Computed values

At the DFT-r2SCAN level, Cu2Si [No. 129] shows an electronic density of states near the Fermi level (within about 0.4 eV) of 0.306 states/eV per atom.

At the SevenNet-0 (machine-learned potential) level, the (100) face of Sc2BiSbO8 [No. 65] (10.0 Å slab) shows a γ_surf of 1.17 J m-2.

According to DFT-PBEsol, the S_P defect in CdSnPAs [No. 1] (1-in-10 replacement) (remark: doubtful) has a substitutional energy of -0.20 eV.

According to DFT-r2SCAN, the (110) face of MgRuNiAl [No. 216] (12.6 Å slab) (remark: doubtful) has an electronic density of states near the Fermi level (within about 0.2 eV) of 0.591 states/eV per atom.

According to DFT-PBEsol, the (010) face of MgVO3 [No. 63] (10.1 Å slab) has a γ_surf of 0.81 J m-2.

At the DFT-HSE06 level, the (100) face of Rb2NiCl5 [No. 107] (10.5 Å slab) shows an E_vac − E_CBM of 5.85 eV.

At the r2SCAN+SOC level, the Li_Cu defect (next to 10 Cu and 2 Rh) in RhCu8 [No. 139] (1-in-24 replacement) (remark: doubtful: it includes the strain energy of another functional's geometry) shows a substitutional energy of -0.17 eV.

At the DFT (LDA) level, ZnCd7SeTe7 [Pmm2] shows a conduction-band effective mass of 0.04 mₑ.

At the rMS-RPBEl level, the neutral V_Cu defect in Cs2Cu3SnF12 [No. 166] (36-site supercell, all Δμ = 0 relative to the elemental phases) (remark: not the ground state; doubtful: it includes the strain energy of another functional's geometry) shows an E_form of 3.36 eV.

At the DFT-r2SCAN level, the (001) face of InGaTe3 [No. 14] (22.1 Å slab) shows a γ_surf of 0.29 J m-2.

At the DFT-PBEsol level, the neutral V_Al defect (next to 4 Al, 6 Co and 4 Cu) in Co3CuAl2 [No. 99] (24-atom simulation cell) shows an electronic density of states near the Fermi level (within about 0.4 eV) of 0.919 states/eV per atom, a spin polarisation in the vicinity of the Fermi level of -30.10 % and a maximum site-projected spin moment of 1.450 μ_B.

According to DFT-HSE06, the Na_Rb defect in RbKPdBr4 [No. 47] (1-in-8 replacement) has a calculated max. energy gap near EF of 2.693 eV and a calculated energy separation between the highest filled and lowest empty states of 2.693 eV.

According to DFT-HSE06, the Cd_Ti defect in MoSi2-type Ti2Pd (1-in-18 replacement) has an electronic density of states near the Fermi level (within about 0.4 eV) of 0.574 states/eV per atom.

According to HISS, the neutral V_Hf defect (site 1 of 2) in TiHf2NbO8 [No. 35] (24-atom simulation cell) has a net μ_spin per cell of 2 μ_B and a maximum site-projected spin moment of 0.909 μ_B.

According to HISS, the (100) surface of Ti2Ni2Sn [P42/mnm] (13.5 Å film) has a calculated Eg of 0.00 eV.

According to r2SCAN+D3(BJ), WMo3Se5Te3 [No. 1] has a length of lattice vector a of 3.387 Å, a lattice constant b of 5.863 Å and a unit cell dimension c of 13.88 Å.